Calculations on PdAg4Zn5 in P4/mmm with PBEsol yield a wavenumber of the lowest-lying optical phonon at the Brillouin zone centre (negative if imaginary) of 53.16 1/cm.

With HSE06, we obtain for Sr2SbSnP in P2_1/m a cell parameter a of 7.105 Å, a unit cell dimension b of 4.441 Å, a cell length c of 11.12 Å, a D_calc of 4.418 g/cm3, an average nearest-neighbour interatomic distance of 2.815 Å and a β (conventional cell) of 106.8 °.

Calculations on Ag5F3Br2 in C2/m with HSEsol+SOC yield a calculated bandgap of 1.19 eV.

Calculations on a (110)-oriented ZrCu2In surface in Fm-3m (9.0 Å film) with r2SCAN yield an electronic DOS in a window of about ±0.2 eV centered on the Fermi energy of 0.471 states/eV per atom.

With HSE03, we obtain for a (100)-oriented Zr2In surface in C2/m (11.5 Å film) an electronic DOS in a window of about ±0.2 eV centered on the Fermi energy of 0.650 states/eV per atom.

With PET-OMat-S+D3(BJ) (machine-learned potential), we obtain for SrCaW2O8 in P2 a volume of 13.8 Å³ per atom.

With r2SCAN, we obtain for the point defect O_i (q = 0) in Sc6InN7 in R-3 (28-atom cell) a maximum atomic displacement in the host lattice of 0.411 Å.

With r2SCAN, we obtain for the point defect Sc_Ti (15-fold site) in Ti5Sn3 in P6_3/mcm (1 in 20) an electronic DOS in a window of about ±0.4 eV centered on the Fermi energy of 0.814 states/eV per atom.

Calculations on the point defect V_Ni (q = 0) (site 1 of 3) in La2Ni4AgP3 in P-4m2 (30-atom cell) with BEEF-vdW yield an electronic DOS in a window of about ±0.4 eV centered on the Fermi energy of 0.538 states/eV per atom.

With rev-vdW-DF2, we obtain for MgHg2O3 in P1 a conduction-band effective mass of 1.04 mₑ.

With r2SCAN, we obtain for the (001) surface of Ti2TaW2Mo4 in C2/m (20.1 Å film) a calculated bandgap of 0.00 eV.

With HSE06, we obtain for a (010)-oriented FeBi2SnO6 surface in P2_1/c (9.0 Å film) a conduction band minimum below the vacuum level of 3.00 eV.

Calculations on the point defect Ti_Zr (q = 0) (site 3 of 3) in Zr3TiMoC5 in Cm (30-atom cell) with PBEsol yield a mean outward relaxation of the nearest neighbours around the defect of -0.073 Å and a maximum atomic displacement in the host lattice of 0.102 Å.

With HSE06, we obtain for the point defect As_S (site 1 of 2) in HgZnS2 in Pna2_1 (1 in 16) a calculated widest DOS gap near the Fermi level EF of 1.376 eV and a calculated occupied-unoccupied gap of 0.000 eV.

With r²SCAN+SOC, we obtain for a (10-10)-oriented K2NbCl6 surface in P-3m1 (11.9 Å film) an electronic DOS in a window of about ±0.2 eV centered on the Fermi energy of 1.133 states/eV per atom.

With BEEF-vdW, we obtain for Al substituting for B (8-fold site) in CaW2B6 in Immm (1 in 18) an electronic DOS in a window of about ±0.4 eV centered on the Fermi energy of 0.301 states/eV per atom.